DFT results

Cs2SrCdCl6 (space group Fm-3m)
functional: PBEsol+D3
formation energy: -2.24 eV atom⁻¹

VHfMoC3 (space group P-3m1)
functional: hybrid DFT (HSE06)
remark: doubtful: it includes the strain energy of another functional's geometry
formation energy: -0.44 eV atom⁻¹